Crystal & Space group & System & Theory & Remark & Result \\
\hline
amorphous Al2O3 on amorphous InGaZnO4 & - & O atom (bonded to 2 Ga at 1.78 to 1.93 Å and 1 Al at 1.92 Å; 2.7 Å from the defect's centre; 0.7 Å into the amorphous InGaZnO4 from the interface) at an O vacancy with added F (charge +1; 2.3 Å into the amorphous InGaZnO4 from the interface) in a stack & r2SCAN ΔSCF on HSE06 geometries & atoms' shifts narrowly missed their lab check; one small model of the interface & O 1s core-level shift with respect to the mean binding energy in the interior of a-InGaZnO$_{4}$ without the defect 0.63 eV \\
alpha-quartz silica & - & complex of a zirconium-on-silicon substitution and a sulfur-on-oxygen substitution, charge 0, atom: O with 1 Si at 1.60 Å and 1 Zr at 1.94 Å, 1.9 Å from the defect & HSE06 ΔSCF on r2SCAN geometries & such values missed their lab check & O 1s BE shift vs. pristine crystal -1.09 eV \\
amorphous InGaZnO_x (In/Ga/Zn molar ratio 3/1/1) & - & O atom (of a hydroxyl; neighbours In at 2.14 Å (which has 6 O), In at 2.34 Å (6 O), In at 2.43 Å (5 O); H at 0.969 Å; 0.97 Å from the defect) at interstitial H (charge +1; as a hydroxyl; nearest metals In at 2.5 Å, In at 2.8 Å, In at 2.9 Å, In at 3.1 Å and In at 3.1 Å) & HSE06 ΔSCF on r2SCAN geometries & a learned potential made the glass; without the cell's charged background, about 0.2 eV higher per unit of positive charge & core-electron binding energy shift ΔCEBE of O 1s from the O mean in the defect-free film 1.97 eV \\
amorphous InGaZnO$_{4}$ & - & O atom (neighbours Ga at 1.93 Å (which has 4 O), Zn at 2.04 Å (4 O), In at 2.07 Å (5 O), In at 2.45 Å (3 O); 3.47 Å from the defect) at an O vacancy holding one H (charge -1; as H on metal; the missing O was bonded to 1 Ga and 2 Zn; nearest metals Ga at 1.8 Å, Zn at 2.1 Å, In at 2.5 Å, Zn at 3.0 Å and Zn at 3.4 Å) & HSE06 ΔSCF on r2SCAN geometries & not checked against measurements; a learned potential made the glass; metals trap two of the electrons, and in HSE06 such forms are almost never as stable as charge +1; includes a lasting rearrangement of the glass; without the cell's charged background, about 0.2 eV higher per unit of positive charge & core-electron binding energy shift ΔCEBE of O 1s from the O mean in the defect-free film 0.93 eV \\
monoclinic ZrO2 & P21/c & Si on Zr's site next to interstitial O, charge -2, on the O site with 3 Zr at 2.05 to 2.16 Å, atom: O with 3 Zr at 2.05 to 2.34 Å and 4 O at 2.44 to 2.65 Å, part of the defect & HSE06 ΔSCF on r2SCAN geometries & such values missed their lab check & O 1s binding energy minus its site-averaged value in the defect-free lattice -1.22 eV \\
amorphous Ga-Zn-O with Ga:Zn = 2:1 & - & O atom (of a hydroxyl; neighbours Ga at 1.91 Å (which has 4 O), Ga at 2.02 Å (4 O); H at 0.975 Å; 0.97 Å from the defect) at an O vacancy holding two H (charge +2; as one H on metal and a hydroxyl; the missing O was bonded to 3 Ga; nearest metals Ga at 1.6 Å, Ga at 2.0 Å, Ga at 2.7 Å, Ga at 3.4 Å and Ga at 3.4 Å) & LAK ΔSCF on r2SCAN geometries & a learned potential made the glass; includes a lasting rearrangement of the glass; without the cell's charged background, about 0.2 eV higher per unit of positive charge & core-electron binding energy shift ΔCEBE of O 1s from the O mean in the defect-free film 1.87 eV \\
amorphous InGaZnO_x (In/Ga/Zn molar ratio 3/1/2) & - & O atom (neighbours Zn at 1.91 Å (which has 4 O), In at 2.04 Å (5 O), In at 2.11 Å (5 O)), defect-free, melt-quenched sample 5 & r2SCAN ΔSCF & not checked against measurements; a learned potential made the glass & core-electron binding energy shift ΔCEBE of O 1s from the O mean in the defect-free film -0.40 eV \\
amorphous InGaZnO_x (In/Ga/Zn molar ratio 2/2/1) & - & O atom (of those within 4 Å) whose 1s level changes most at interstitial H (charge -1) & r2SCAN ΔSCF & not checked against measurements; a learned potential made the glass; without the cell's charged background, about 0.2 eV higher per unit of positive charge; some sites aren't minima in HSE06; some sites include a lasting rearrangement of the glass; most sites probably have a lower form & mean shift in O 1s core-electron binding energy (ΔCEBE) across 32 sites, measured from the oxygen average in the defect-free film -0.37 eV; O 1s core-level binding energy shift relative to the O average in the defect-free film (minimum over 32 sites) -1.00 eV; O 1s binding energy minus its mean over O atoms in the defect-free film, highest of 32 sites 0.81 eV; O 1s core-level shift (CLS) from the mean O 1s binding energy of the defect-free film, averaged over the 3 sites with 2 In and 1 Ga nearest neighbours -0.57 eV; O 1s ⟨ΔE$_{b}$⟩ over the 3 sites with bonds to 3 In (zero at the mean O binding energy of the film without defects) -0.61 eV; O 1s core-level shift (CLS) from the mean O 1s binding energy of the defect-free film, averaged over the 3 sites with 3 In and 1 Ga nearest neighbours -0.22 eV \\
amorphous InGaZnO_x (In/Ga/Zn molar ratio 1/1/2) & - & O atom (of a hydroxyl; neighbours Zn at 1.97 Å (which has 4 O), Zn at 2.05 Å (4 O), In at 2.31 Å (5 O); H at 0.986 Å; 0.99 Å from the defect) at interstitial H (charge -1; as a hydroxyl; nearest metals Zn at 2.4 Å, Zn at 2.4 Å, Zn at 2.5 Å, Ga at 2.8 Å and In at 3.0 Å) & LAK ΔSCF on r2SCAN geometries & a learned potential made the glass; it may ionize in a larger cell; metals trap two of the electrons, and in HSE06 such forms are almost never as stable as charge +1; without the cell's charged background, about 0.2 eV higher per unit of positive charge & core-electron binding energy shift ΔCEBE of O 1s from the O mean in the defect-free film 1.09 eV \\
Al$_{2}$O$_{3}$ film on the GaN(0001) substrate & - & O atom (bonded to 3 Al at 1.81 to 1.94 Å; 2.1 Å from the defect's centre; 4.7 Å into the amorphous Al2O3 from the interface at the Ga face (0001) of GaN) at an O vacancy (charge 0; 4.8 Å into the amorphous Al2O3 from the interface at the Ga face (0001) of GaN) in a stack & HSE06 ΔSCF & atoms' shifts narrowly missed their lab check; one small model of the interface; the glass has partly ordered & defect-induced shift in the O 1s binding energy of the same atom 0.90 eV \\
bare W(110) slab & - & O atom (bonded to N, and to W of the surface) of intact adsorbed NO, surface coverage 0.88 nm⁻² & RPBE ΔSCF on r2SCAN+rVV10 geometries & not checked against measurements; at best metastable, as a reacted form is lower & O 1s binding energy shift relative to O bonded to 2 H in gas-phase H$_{2}$O, with the work function of the adsorbate-free surface added -4.39 eV \\
bare Rh(111) slab & - & O atom (bonded to 3 Rh of the surface) of reacted H2O2 (split into O (on Rh) and H2O (on Rh)), surface coverage 1.01 nm⁻² & r2SCAN ΔSCF on r2SCAN+rVV10 geometries & not checked against measurements; other products may be lower & O 1s core-electron binding energy shift (ΔCEBE) relative to O bonded to H and O in the free H$_{2}$O$_{2}$ molecule, corrected by adding the adsorbate-free surface's work function -5.72 eV; initial-state part of the O 1s shift (relative to O bonded to H and O in gaseous H2O2, after adding the adsorbate-free surface's work function) 0.35 eV; final-state (screening) part of the O 1s shift (relative to O bonded to H and O in gaseous H2O2, after adding the adsorbate-free surface's work function) -6.07 eV \\
amorphous SiO$_{2}$ capped with amorphous HfO$_{2}$ (model no. 2) & - & O atom (bonded to 1 Si at 1.65 Å and 2 Hf at 2.01 to 2.28 Å; 0.5 Å into the amorphous HfO2 from the interface) in a stack & HSE06 ΔSCF & atoms' shifts narrowly missed their lab check; one small model of the interface & O 1s binding energy shift relative to the average inside the amorphous HfO$_{2}$ 1.26 eV \\
amorphous In-Zn-O with In:Zn = 5:1 & - & hydroxyl's O at interstitial H (charge -1; with two electrons trapped on metals) & HSE06 ΔSCF on r2SCAN geometries & a learned potential made the glass; without the cell's charged background, about 0.2 eV higher per unit of positive charge; most sites may ionize in a larger cell; most sites include a lasting rearrangement of the glass; most sites are probably less stable than at charge +1 & mean shift in O 1s core-electron binding energy (ΔCEBE) across 8 sites, measured from the oxygen average in the defect-free film 1.13 eV; O 1s core-level binding energy shift relative to the O average in the defect-free film (minimum over 8 sites) 0.38 eV; O 1s binding energy minus its mean over O atoms in the defect-free film, highest of 8 sites 1.49 eV \\
amorphous InGaZnO_x (In/Ga/Zn molar ratio 1/1/4) & - & O atom (neighbours Zn at 1.92 Å (which has 4 O), Zn at 2.00 Å (4 O), Zn at 2.01 Å (4 O), Zn at 2.05 Å (4 O); 2.42 Å from the defect) at an O vacancy (charge +2; the missing O was bonded to 1 Ga and 3 Zn; nearest metals Zn at 2.2 Å, Zn at 2.4 Å, Ga at 2.4 Å, Zn at 2.6 Å and Ga at 3.1 Å) & LAK ΔSCF on r2SCAN geometries & not checked against measurements; a learned potential made the glass; without the cell's charged background, about 0.2 eV higher per unit of positive charge & core-electron binding energy shift ΔCEBE of O 1s from the O mean in the defect-free film 0.54 eV \\
amorphous In-Ga-O with In:Ga = 3:1 & - & O atom (of a hydroxyl; neighbours In at 2.08 Å (which has 6 O), In at 2.17 Å (6 O), In at 2.18 Å (6 O); H at 1.058 Å; 1.06 Å from the defect) at interstitial H (charge -1; as a hydroxyl; nearest metals Ga at 2.5 Å, Ga at 2.5 Å, In at 2.5 Å, In at 2.6 Å and In at 2.7 Å) & HSE06 ΔSCF on r2SCAN geometries & a learned potential made the glass; metals trap two of the electrons, and in HSE06 such forms are almost never as stable as charge +1; without the cell's charged background, about 0.2 eV higher per unit of positive charge & core-electron binding energy shift ΔCEBE of O 1s from the O mean in the defect-free film 0.77 eV \\